Simulation summary

| compound | space group | case | method | remark | lg cd at thermal equilibrium, 400 °C, stoichiometric material, cd per lattice site | base-10 logarithm of the equilibrium number of defects per lattice site at 400 °C in off-stoichiometric material with 0.2 at.% excess aluminum | base-10 logarithm of the equilibrium number of defects per lattice site at 400 °C in off-stoichiometric material with 0.2 at.% excess vanadium |
|---|---|---|---|---|---|---|---|
| Al3V | I4/mmm, tetragonal | vacant vanadium site (Va(V)), D022 structure | PBEsol + dilute-defect thermodynamics with r²SCAN vibrations | the same calculation in r2SCAN missed its lab check on diffusion in compounds | -8.9 | -2.6 | -13.7 |